DFT results

Crystal  Space group  Case  observed  Theory  Remark  Work function [eV]
HfV3C4  R-3m, rhombohedral  (11-20) face, slab thickness = 7.5 Å  -  r²SCAN+SOC  -  3.82
Ba2NbO4  I4/mmm, tetragonal  (001) face, slab thickness = 13.2 Å  -  optPBE-vdW  -  2.43
Mg3PtAu2  P4/mmm  (101) surface, 9.1 Å film  -  r²SCAN+SOC  -  3.85
Sc5Pd4Al  -  (101) film, about 10 Å thick ({510} on the underlying cubic axes), with Ni for the outermost Pd  -  DFT (PBEsol)  -  3.78
CaPdNiAl5  Imm2, orthorhombic  (010) face, slab thickness = 10.9 Å  -  HSE06 hybrid DFT  -  4.06
AgCu9  C2/m  (010) surface, 3.6 Å film  -  DFT (PBEsol)  -  4.77
VCu2  I4/mmm  (001) surface, 11.3 Å film  -  DFT (PBEsol)  -  4.21
Mg3IrAu2  P4/mmm  (110) surface, 8.8 Å film  -  HSE06 hybrid DFT  -  4.22
Ir2CoAl  P3m1, trigonal  (11-20) face, slab thickness = 8.1 Å  -  r2SCAN meta-GGA  doubtful  4.58
Ir5Rh4  I4/mmm, tetragonal  (100) face, slab thickness = 4.0 Å  -  HISS  -  3.95
NbGeTe4  -  neutral Te vacancy (next to 2 Nb and 3 Te) in a sheet, 36-atom cell  -  r2SCAN meta-GGA  doubtful: the cells may differ in a second way, such as a distortion that only some of them made, so their differences needn't come from the stated change  4.20
Au7CuAl2  I4/mmm, tetragonal  (100) face, slab thickness = 8.3 Å  -  DFT (PBEsol)  -  4.84
Ta3W2Mo3  Immm, orthorhombic  (100) face, slab thickness = 8.0 Å  -  DFT (PBEsol)  -  4.15
PtPd3Te8  P-3m1, trigonal  (10-10) face, slab thickness = 10.5 Å  -  DFT (PBEsol)  -  4.85
Pd4Au5  I4/mmm, tetragonal  (110) face, slab thickness = 12.0 Å  -  DFT (PBEsol)  -  5.38
CoGe  Pnma, orthorhombic  (100) face, slab thickness = 13.4 Å  -  r²SCAN+rVV10  -  4.89
CoCrO4  Cmcm  (110) surface, 8.9 Å film  -  DFT (PBEsol)  doubtful  4.74
Hf4ZnGa  P4/mcc, tetragonal  (101) face, slab thickness = 4.0 Å  -  DFT (PBEsol)  -  3.96
MgCoO3  R-3  (0001) surface, 4.5 Å film  -  optPBE-vdW  -  3.97
B20 NiSi  P213  (001) surface, 4.5 Å film  NiSi (Pnma): work function 4.84 eV (approximate value)  DFT (PBEsol)  -  4.81
Co2GaAl  -  (110) film, about 8 Å thick, with Hf for the outermost Al  -  SG4  -  4.25
Nb3WMo8  Immm, orthorhombic  (001) face, slab thickness = 14.2 Å  -  HSE06 hybrid DFT  -  4.09
TaZn3  P63/mmc, hexagonal  (0001) face, slab thickness = 11.1 Å  -  optB86b-vdW  -  4.40
Hf4CN3  P-3m1, trigonal  (10-10) face, slab thickness = 8.2 Å  -  r2SCAN meta-GGA  -  3.62
Rb2NiSb2  Cmcm, orthorhombic  (100) face, slab thickness = 11.0 Å  -  DFT-LDA  -  3.14
Ni3Bi2Te2  -  (001) film, about 12 Å thick (on the ordered crystal's own axes)  -  HISS  -  4.55
Sr3Au2In7  C2/m  (100) surface, 15.0 Å film  -  HSE06 hybrid DFT  -  3.42
Ba2AgCu  R3m, rhombohedral  (11-20) face, slab thickness = 6.9 Å  -  r2SCAN meta-GGA  -  2.60
Ba2PtCu  R3m  (11-20) surface, 8.9 Å film  -  r2SCAN meta-GGA  -  2.50
VMoN2  P-6m2, hexagonal  (11-20) face, slab thickness = 7.0 Å  -  HSE12s  -  4.71
Ti2Pt2GaSb  I-42d, tetragonal  (110) face, slab thickness = 4.3 Å  -  WC  -  3.90
RhPt2Ni2Al5  P4/mmm, tetragonal  (110) face, slab thickness = 4.2 Å  -  r2SCAN meta-GGA  -  4.90